rhombohedral GdZnPO (space group #166); DFT (r2SCAN); bulk/shear modulus ratio: 1.76; compressional wave velocity: 5.30 km/s; transverse acoustic velocity: 3.01 km/s; average sound velocity: 3.35 km/s; Θ_D: 389 K; minimum lattice thermal conductivity κ_min: 0.96 W m-1 K-1
tetragonal Ca4Au3As (space group #139); DFT (r2SCAN) (remark: metallic, and in good metals electrons carry most of the heat); bulk/shear modulus ratio: 2.12; compressional wave velocity: 3.52 km/s; transverse acoustic velocity: 1.90 km/s; average sound velocity: 2.12 km/s; Θ_D: 220 K; minimum lattice thermal conductivity κ_min: 0.50 W m-1 K-1
monoclinic ZnCoO3 (space group #15); r2SCAN+U; bulk/shear modulus ratio: 3.08; compressional wave velocity: 6.64 km/s; transverse acoustic velocity: 3.16 km/s; average sound velocity: 3.55 km/s; Θ_D: 491 K; minimum lattice thermal conductivity κ_min: 1.6 W m-1 K-1
orthorhombic LuPdGa (space group #62); DFT (r2SCAN) (remark: metallic, and in good metals electrons carry most of the heat); bulk/shear modulus ratio: 3.53; compressional wave velocity: 3.85 km/s; transverse acoustic velocity: 1.75 km/s; average sound velocity: 1.97 km/s; Θ_D: 221 K; minimum lattice thermal conductivity κ_min: 0.58 W m-1 K-1
triclinic Ni2Pt3 (space group #2); DFT (r2SCAN) (remark: metallic, and in good metals electrons carry most of the heat); bulk/shear modulus ratio: 2.79; compressional wave velocity: 4.43 km/s; transverse acoustic velocity: 2.18 km/s; average sound velocity: 2.45 km/s; Θ_D: 305 K; minimum lattice thermal conductivity κ_min: 0.86 W m-1 K-1
MgTaB4 (space group P6/mmm); DFT (r2SCAN) (remark: metallic, and in good metals electrons carry most of the heat); bulk/shear modulus ratio: 1.12; compressional wave velocity: 7.91 km/s; transverse acoustic velocity: 5.05 km/s; average sound velocity: 5.55 km/s; Θ_D: 784 K; minimum lattice thermal conductivity κ_min: 2.3 W m-1 K-1
hexagonal Y3AlTiS7 (space group #173); DFT (r2SCAN); bulk/shear modulus ratio: 1.73; compressional wave velocity: 5.54 km/s; transverse acoustic velocity: 3.17 km/s; average sound velocity: 3.52 km/s; Θ_D: 381 K; minimum lattice thermal conductivity κ_min: 0.87 W m-1 K-1
rhombohedral MnIrS3 (space group #148); DFT (r2SCAN) (remark: metallic, and in good metals electrons carry most of the heat); bulk/shear modulus ratio: 2.41; compressional wave velocity: 4.98 km/s; transverse acoustic velocity: 2.57 km/s; average sound velocity: 2.88 km/s; Θ_D: 331 K; minimum lattice thermal conductivity κ_min: 0.84 W m-1 K-1
orthorhombic Na3BaSr2Sb3 (space group #38); r2SCAN+rVV10; bulk/shear modulus ratio: 1.36; compressional wave velocity: 3.84 km/s; transverse acoustic velocity: 2.34 km/s; average sound velocity: 2.59 km/s; Θ_D: 241 K; minimum lattice thermal conductivity κ_min: 0.47 W m-1 K-1
trigonal Cu2Zn7 (space group #162); DFT (r2SCAN) (remark: metallic, and in good metals electrons carry most of the heat); bulk/shear modulus ratio: 3.56; compressional wave velocity: 4.27 km/s; transverse acoustic velocity: 1.93 km/s; average sound velocity: 2.18 km/s; Θ_D: 274 K; minimum lattice thermal conductivity κ_min: 0.81 W m-1 K-1
tetragonal Co3CrN4 (space group #121); DFT (r2SCAN) (remark: metallic, and in good metals electrons carry most of the heat); bulk/shear modulus ratio: 3.18; compressional wave velocity: 6.36 km/s; transverse acoustic velocity: 2.99 km/s; average sound velocity: 3.37 km/s; Θ_D: 466 K; minimum lattice thermal conductivity κ_min: 1.5 W m-1 K-1
tetragonal VPt6Ga (space group #123); DFT (r2SCAN) (remark: metallic, and in good metals electrons carry most of the heat); bulk/shear modulus ratio: 2.76; compressional wave velocity: 4.50 km/s; transverse acoustic velocity: 2.22 km/s; average sound velocity: 2.50 km/s; Θ_D: 302 K; minimum lattice thermal conductivity κ_min: 0.82 W m-1 K-1
tetragonal Y5CoAg4 (space group #123); DFT (r2SCAN) (remark: metallic, and in good metals electrons carry most of the heat); bulk/shear modulus ratio: 2.27; compressional wave velocity: 4.12 km/s; transverse acoustic velocity: 2.17 km/s; average sound velocity: 2.43 km/s; Θ_D: 254 K; minimum lattice thermal conductivity κ_min: 0.58 W m-1 K-1
tetragonal Rb2PdSe16 (space group #117); r2SCAN+rVV10; bulk/shear modulus ratio: 2.53; compressional wave velocity: 2.60 km/s; transverse acoustic velocity: 1.32 km/s; average sound velocity: 1.48 km/s; Θ_D: 143 K; minimum lattice thermal conductivity κ_min: 0.31 W m-1 K-1
Sr4SiAs4 (space group P-43n); r2SCAN+rVV10; bulk/shear modulus ratio: 1.58; compressional wave velocity: 4.54 km/s; transverse acoustic velocity: 2.66 km/s; average sound velocity: 2.95 km/s; Θ_D: 287 K; minimum lattice thermal conductivity κ_min: 0.59 W m-1 K-1
MoNiPt6 (space group C2/m); DFT (r2SCAN) (remark: metallic, and in good metals electrons carry most of the heat); bulk/shear modulus ratio: 2.70; compressional wave velocity: 4.57 km/s; transverse acoustic velocity: 2.28 km/s; average sound velocity: 2.55 km/s; Θ_D: 310 K; minimum lattice thermal conductivity κ_min: 0.84 W m-1 K-1
LaNi4Bi12 (space group Im-3); r2SCAN+rVV10 (remark: metallic, and in good metals electrons carry most of the heat); bulk/shear modulus ratio: 3.35; compressional wave velocity: 3.06 km/s; transverse acoustic velocity: 1.41 km/s; average sound velocity: 1.59 km/s; Θ_D: 160 K; minimum lattice thermal conductivity κ_min: 0.37 W m-1 K-1
tetragonal La4SiSb2 (space group #122); r2SCAN+rVV10 (remark: metallic, and in good metals electrons carry most of the heat); bulk/shear modulus ratio: 1.74; compressional wave velocity: 3.79 km/s; transverse acoustic velocity: 2.16 km/s; average sound velocity: 2.41 km/s; Θ_D: 227 K; minimum lattice thermal conductivity κ_min: 0.46 W m-1 K-1
orthorhombic Y3Ga3Ge (space group #44); DFT (r2SCAN) (remark: metallic, and in good metals electrons carry most of the heat); bulk/shear modulus ratio: 1.39; compressional wave velocity: 5.13 km/s; transverse acoustic velocity: 3.11 km/s; average sound velocity: 3.44 km/s; Θ_D: 363 K; minimum lattice thermal conductivity κ_min: 0.79 W m-1 K-1
rhombohedral BaV(SO4)2 (space group #148); r2SCAN+U; bulk/shear modulus ratio: 1.66; compressional wave velocity: 5.13 km/s; transverse acoustic velocity: 2.97 km/s; average sound velocity: 3.30 km/s; Θ_D: 418 K; minimum lattice thermal conductivity κ_min: 1.1 W m-1 K-1
monoclinic Fe4CoNi (space group #12); DFT (r2SCAN) (remark: metallic, and in good metals electrons carry most of the heat); bulk/shear modulus ratio: 2.68; compressional wave velocity: 5.85 km/s; transverse acoustic velocity: 2.92 km/s; average sound velocity: 3.28 km/s; Θ_D: 432 K; minimum lattice thermal conductivity κ_min: 1.3 W m-1 K-1
hexagonal LaNi4Ga (space group #187); DFT (r2SCAN) (remark: metallic, and in good metals electrons carry most of the heat); bulk/shear modulus ratio: 2.42; compressional wave velocity: 5.07 km/s; transverse acoustic velocity: 2.62 km/s; average sound velocity: 2.93 km/s; Θ_D: 356 K; minimum lattice thermal conductivity κ_min: 0.95 W m-1 K-1
tetragonal Hf5MnCo4 (space group #123); DFT (r2SCAN) (remark: metallic, and in good metals electrons carry most of the heat); bulk/shear modulus ratio: 1.91; compressional wave velocity: 4.61 km/s; transverse acoustic velocity: 2.56 km/s; average sound velocity: 2.85 km/s; Θ_D: 338 K; minimum lattice thermal conductivity κ_min: 0.86 W m-1 K-1
orthorhombic MgZnMnO4 (space group #74); r2SCAN+U; bulk/shear modulus ratio: 2.10; compressional wave velocity: 7.54 km/s; transverse acoustic velocity: 4.07 km/s; average sound velocity: 4.54 km/s; Θ_D: 624 K; minimum lattice thermal conductivity κ_min: 1.9 W m-1 K-1
trigonal HfTiC (space group #156); DFT (r2SCAN) (remark: metallic, and in good metals electrons carry most of the heat); bulk/shear modulus ratio: 2.58; compressional wave velocity: 4.96 km/s; transverse acoustic velocity: 2.51 km/s; average sound velocity: 2.81 km/s; Θ_D: 340 K; minimum lattice thermal conductivity κ_min: 0.92 W m-1 K-1
β′-NbRu; DFT (r2SCAN) (remark: metallic, and in good metals electrons carry most of the heat); bulk/shear modulus ratio: 4.28; compressional wave velocity: 5.66 km/s; transverse acoustic velocity: 2.39 km/s; average sound velocity: 2.70 km/s; Θ_D: 321 K; minimum lattice thermal conductivity κ_min: 0.92 W m-1 K-1
triclinic Tb6IrBr10 (space group #2); r2SCAN+rVV10; bulk/shear modulus ratio: 1.68; compressional wave velocity: 2.57 km/s; transverse acoustic velocity: 1.48 km/s; average sound velocity: 1.64 km/s; Θ_D: 156 K; minimum lattice thermal conductivity κ_min: 0.31 W m-1 K-1
triclinic C14H14MnN10 (space group #2); r2SCAN+rVV10; bulk/shear modulus ratio: 3.42; compressional wave velocity: 3.78 km/s; transverse acoustic velocity: 1.73 km/s; average sound velocity: 1.95 km/s; Θ_D: 272 K; minimum lattice thermal conductivity κ_min: 0.88 W m-1 K-1
Mg2Co3O8 (space group P-1); r2SCAN+U; bulk/shear modulus ratio: 2.51; compressional wave velocity: 7.44 km/s; transverse acoustic velocity: 3.80 km/s; average sound velocity: 4.25 km/s; Θ_D: 594 K; minimum lattice thermal conductivity κ_min: 1.8 W m-1 K-1
tetragonal Mg6CrVO8 (space group #123); r2SCAN+U; bulk/shear modulus ratio: 1.51; compressional wave velocity: 8.90 km/s; transverse acoustic velocity: 5.27 km/s; average sound velocity: 5.84 km/s; Θ_D: 818 K; minimum lattice thermal conductivity κ_min: 2.4 W m-1 K-1
PbTe3 (space group P4/nmm); r2SCAN+rVV10 (remark: metallic, and in good metals electrons carry most of the heat); bulk/shear modulus ratio: 4.51; compressional wave velocity: 2.90 km/s; transverse acoustic velocity: 1.20 km/s; average sound velocity: 1.36 km/s; Θ_D: 126 K; minimum lattice thermal conductivity κ_min: 0.29 W m-1 K-1
AuAlTe2 (space group P42/m); r2SCAN+rVV10; bulk/shear modulus ratio: 2.18; compressional wave velocity: 1.99 km/s; transverse acoustic velocity: 1.06 km/s; average sound velocity: 1.18 km/s; Θ_D: 110 K; minimum lattice thermal conductivity κ_min: 0.22 W m-1 K-1